Calculated properties

With r²SCAN, we obtain for Ti on Si's site near the interface of nitrided SiO2 on the polar faces of 4H-SiC (3.1 Å into the 4H-SiC from interface 1, the Si face, (0001), of 4H-SiC against nitrided SiO2) (remark: one site in one model; shallow levels aren't counted) a trap charge state in equilibrium with E_F at E_v of 4H-SiC of 0.00 e and a stable charge state for E_F at the 4H-SiC conduction band minimum of -1 e.